Computed values

Task: estimate the PBEsol (partly with r2SCAN force constants) + T-matrix and Boltzmann transport result for a Ga_C center in 4H-CSi (4H polytype, C(h) site, q = -1, no phonon-carrier scattering, defect concentration 1×10²⁰ cm⁻³) (remark: the same calculation in r2SCAN missed its lab check on dopants that give free carriers; the defect's scattering is probably a little low).
Answer: lattice thermal conductivity perpendicular to the c axis at 300 K 166 W/m-K and lattice contribution to the thermal conductivity in the c direction at 300 K 150 W/m-K

Task: estimate the PBEsol (partly with r2SCAN force constants) + T-matrix and Boltzmann transport result for a Mo_Ga center in corundum-type Ga2O3 (+3 charge state, 1 × 10²⁰ defects per cm³, excluding scattering by free carriers, isotropic average) (remark: the same calculation in r2SCAN missed its lab check on dopants that give free carriers; the defect's scattering is probably a little low; the change in the bonds probably reaches beyond the atoms calculated).
Answer: κ_lat at 300 K with the defect modeled as a pure force-constant perturbation 12.6 W/m-K

Q: What does PBEsol (partly with r2SCAN force constants) + T-matrix and Boltzmann transport give for a Na_i center in diamond (C) (N_defect = 1e20 cm^-3, charge state +1, free-carrier scattering omitted) (remark: the same calculation in r2SCAN missed its lab check on dopants that give free carriers; from a small supercell, whose images affect the defect strongly)?
A: The phonon thermal conductivity at 300 K including only the defect's force-constant perturbation and not its mass is 703 W/m-K.

Task: estimate the PBEsol (partly with r2SCAN force constants) + T-matrix and Boltzmann transport result for In on Al's site in AlSb in F-43m (neutral) (remark: the same calculation in r2SCAN missed its lab check).
Answer: 300 K lattice thermal conductivity at a defect density of 1E17 cm-3 40.7 W/m-K, phonon heat conductivity for 1 × 10¹⁸ defects per cubic centimetre at 300 K 40.1 W/m-K, κ_L at 300 K with 1 × 10¹⁹ defects/cm³ 36.0 W/m-K, 300 K lattice thermal conductivity at a defect density of 1E20 cm-3 23.8 W/m-K and k_L (300 K, defect conc. 1e21 cm⁻³) 10.9 W/m-K

Q: What does HSE06 (partly with r2SCAN force constants) + T-matrix and Boltzmann transport give for a Ga_Al center in corundum (Al2O3) (q = -2, Ga relaxed off-site, no electron–phonon scattering, defect density 1e20 cm⁻³, isotropic average) (remark: the same calculation in r2SCAN missed its lab check on dopants that give free carriers; the defect's scattering is probably a little low; may not be converged in the phonon mesh)?
A: The lattice thermal conductivity at 300 K with a boundary scattering length of 20 nm is 9.83 W/m-K, the lattice thermal conductivity at 300 K with a boundary scattering length of 100 nm is 14.8 W/m-K and the lattice thermal conductivity at 300 K with a boundary scattering length of 1000 nm is 21.1 W/m-K.

Task: estimate the HSE06 (partly with r2SCAN force constants) + T-matrix and Boltzmann transport result for a Zn_Si center in β-N4Si3 (-2 charge state, 1 × 10²⁰ defects per cm³, excluding scattering by free carriers, isotropic average) (remark: the same calculation in r2SCAN missed its lab check on dopants that give free carriers; the defect's scattering is probably a little low; may not be converged in the phonon mesh; this method makes the pure crystal's conductivity far too high).
Answer: κ_lat at 300 K with the defect modeled as a pure force-constant perturbation 104 W/m-K

Q: What does HSE06 (partly with r2SCAN force constants) + T-matrix and Boltzmann transport give for a vacant P lattice site in zincblende GaP in F-43m (+1 charge state, excluding phonon scattering by free carriers) (remark: the same calculation in r2SCAN missed its lab check on dopants that give free carriers; the defect's scattering is probably a little low; a lower structure may have been missed; this charge state may not be the stable one; rough, as an atom is too loosely held to be harmonic)?
A: The 300 K lattice thermal conductivity at a defect density of 1E17 cm-3 is 112 W/m-K, the phonon heat conductivity for 1 × 10¹⁸ defects per cubic centimetre at 300 K is 97.0 W/m-K, the κ_L at 300 K with 1 × 10¹⁹ defects/cm³ is 59.0 W/m-K and the 300 K lattice thermal conductivity at a defect density of 1E20 cm-3 is 24.7 W/m-K.

Q: What does r2SCAN + T-matrix and Boltzmann transport give for an O_i center in zincblende AlP in F-43m (charge state q = 0) (remark: this method missed its lab check; may not be converged in the phonon mesh; rough, as an atom is too loosely held to be harmonic; its structure depends on the supercell's size)?
A: The 300 K lattice thermal conductivity at a defect density of 1E17 cm-3 is 106 W/m-K, the phonon heat conductivity for 1 × 10¹⁸ defects per cubic centimetre at 300 K is 104 W/m-K, the κ_L at 300 K with 1 × 10¹⁹ defects/cm³ is 93.7 W/m-K, the 300 K lattice thermal conductivity at a defect density of 1E20 cm-3 is 59.2 W/m-K and the k_L (300 K, defect conc. 1e21 cm⁻³) is 20.3 W/m-K.

Q: What does HSE06 (partly with r2SCAN force constants) + T-matrix and Boltzmann transport give for a Fe_i center in c-In2O3 (charge state +3, 5 unpaired electrons, free-carrier scattering neglected, defect concentration 1 × 10²⁰ cm⁻³) (remark: the same calculation in r2SCAN missed its lab check on dopants that give free carriers; the defect's scattering is probably a little low; leaves out scattering by the defect's spin or reorientation)?
A: The phonon thermal conductivity at 300 K including only the defect's force-constant perturbation and not its mass is 7.01 W/m-K.

Task: estimate the PBEsol (partly with r2SCAN force constants) + T-matrix and Boltzmann transport result for a P_O center in GaInO4Zn in R3m (ordered structure, O site coordinated by 3 Ga and 1 Zn, -1 charge state, electron-phonon scattering neglected, defect concentration 1×10²⁰ cm⁻³) (remark: the same calculation in r2SCAN missed its lab check on dopants that give free carriers; the defect's scattering is probably a little low; the real, disordered material conducts heat much less well).
Answer: lattice thermal conductivity perpendicular to the c axis at 300 K 16.9 W/m-K and lattice contribution to the thermal conductivity in the c direction at 300 K 13.9 W/m-K

Q: What does PBEsol (partly with r2SCAN force constants) + T-matrix and Boltzmann transport give for a B_Ge center in diamond-cubic Ge in Fd-3m (-1 charge state, excluding phonon scattering by free carriers) (remark: the same calculation in r2SCAN missed its lab check on dopants that give free carriers; from a small supercell, whose images affect the defect strongly; the host's gap nearly or wholly closes in this functional)?
A: The 300 K lattice thermal conductivity at a defect density of 1E17 cm-3 is 49.9 W/m-K, the phonon heat conductivity for 1 × 10¹⁸ defects per cubic centimetre at 300 K is 49.8 W/m-K, the κ_L at 300 K with 1 × 10¹⁹ defects/cm³ is 48.4 W/m-K, the 300 K lattice thermal conductivity at a defect density of 1E20 cm-3 is 40.3 W/m-K and the k_L (300 K, defect conc. 1e21 cm⁻³) is 22.9 W/m-K.

Task: estimate the HSE06 (partly with r2SCAN force constants) + T-matrix and Boltzmann transport result for interstitial O in wurtzite GaN in P63mc (neutral, 1e20 defects/cm³) (remark: the same calculation in r2SCAN missed its lab check).
Answer: lattice thermal conductivity perpendicular to the c axis at 300 K 98.3 W/m-K and lattice contribution to the thermal conductivity in the c direction at 300 K 84.1 W/m-K

Task: estimate the r2SCAN + T-matrix and Boltzmann transport result for a Se_N center in wurtzite AlN in P63mc (charge state -1, free-carrier scattering neglected, directionally averaged) (remark: this method missed its lab check on dopants that give free carriers; the defect's scattering is probably a little low).
Answer: 300 K lattice thermal conductivity at a defect density of 1E17 cm-3 343 W/m-K, phonon heat conductivity for 1 × 10¹⁸ defects per cubic centimetre at 300 K 329 W/m-K, κ_L at 300 K with 1 × 10¹⁹ defects/cm³ 254 W/m-K, 300 K lattice thermal conductivity at a defect density of 1E20 cm-3 115 W/m-K and k_L (300 K, defect conc. 1e21 cm⁻³) 37.5 W/m-K

Task: estimate the r2SCAN + T-matrix and Boltzmann transport result for a Fe_i center in zincblende BN (+2 charge state, excluding phonon scattering by free carriers) (remark: this method missed its lab check on dopants that give free carriers; the defect's scattering is probably a little low; rough, as a distortion around the defect is nearly unstable).
Answer: 300 K lattice thermal conductivity at a defect density of 1E17 cm-3 808 W/m-K, phonon heat conductivity for 1 × 10¹⁸ defects per cubic centimetre at 300 K 761 W/m-K, κ_L at 300 K with 1 × 10¹⁹ defects/cm³ 541 W/m-K and 300 K lattice thermal conductivity at a defect density of 1E20 cm-3 205 W/m-K

Task: estimate the PBEsol (partly with r2SCAN force constants) + T-matrix and Boltzmann transport result for a Si_As center in zincblende AsB (N_defect = 1e20 cm^-3, charge state -1, free-carrier scattering omitted) (remark: the same calculation in r2SCAN missed its lab check on dopants that give free carriers).
Answer: lattice thermal conductivity at 300 K with a boundary scattering length of 20 nm 20.0 W/m-K, lattice thermal conductivity at 300 K with a boundary scattering length of 100 nm 61.4 W/m-K and lattice thermal conductivity at 300 K with a boundary scattering length of 1000 nm 152 W/m-K

Q: What does HSE06 (partly with r2SCAN force constants) + T-matrix and Boltzmann transport give for a B_Ge center in zincblende Ge0.5Si0.5 (ordered structure, -1 charge state, defect concentration 1×10²⁰ cm⁻³, electron-phonon scattering neglected) (remark: the same calculation in r2SCAN missed its lab check on dopants that give free carriers; the real, disordered material conducts heat much less well)?
A: The lattice thermal conductivity at 300 K with a boundary scattering length of 20 nm is 8.22 W/m-K, the lattice thermal conductivity at 300 K with a boundary scattering length of 100 nm is 18.6 W/m-K and the lattice thermal conductivity at 300 K with a boundary scattering length of 1000 nm is 41.7 W/m-K.

Q: What does HSE06 (partly with r2SCAN force constants) + T-matrix and Boltzmann transport give for a Mo_B center in c-BP (N_defect = 1e20 cm^-3, charge state -1, free-carrier scattering omitted) (remark: the same calculation in r2SCAN missed its lab check on dopants that give free carriers; from a small supercell, whose images affect the defect strongly)?
A: The κ_L (300 K, defect mass perturbation only) is 162 W/m-K and the κ_lat at 300 K with the defect modeled as a pure force-constant perturbation is 239 W/m-K.

Task: estimate the r2SCAN + T-matrix and Boltzmann transport result for a P_Ga center in zincblende AsGa in F-43m (charge state 0, 1×10²⁰ defects per cm³) (remark: this method missed its lab check).
Answer: κ_L (300 K, defect mass perturbation only) 38.0 W/m-K and κ_lat at 300 K with the defect modeled as a pure force-constant perturbation 16.7 W/m-K

Task: estimate the r2SCAN + T-matrix and Boltzmann transport result for a C_Zr center in baddeleyite (O2Zr) (neutral, C relaxed off the site, like an interstitial beside a vacancy, 1e20 defects/cm³, axes a < b < c) (remark: this method missed its lab check; the host's anharmonic force constants fit less well than usual).
Answer: lattice contribution to the thermal conductivity parallel to a at 300 K 8.01 W/m-K, phonon thermal conductivity in the b direction at 300 K 9.07 W/m-K and phonon thermal conductivity normal to the (001) plane at 300 K 7.23 W/m-K

Task: estimate the HSE06 (partly with r2SCAN force constants) + T-matrix and Boltzmann transport result for a Si_Al center in zincblende AlAs (+1 charge state, excluding phonon scattering by free carriers) (remark: the same calculation in r2SCAN missed its lab check on dopants that give free carriers; the defect's scattering is probably a little low).
Answer: 300 K lattice thermal conductivity at a defect density of 1E17 cm-3 100 W/m-K, phonon heat conductivity for 1 × 10¹⁸ defects per cubic centimetre at 300 K 99.6 W/m-K, κ_L at 300 K with 1 × 10¹⁹ defects/cm³ 95.8 W/m-K, 300 K lattice thermal conductivity at a defect density of 1E20 cm-3 74.6 W/m-K and k_L (300 K, defect conc. 1e21 cm⁻³) 38.8 W/m-K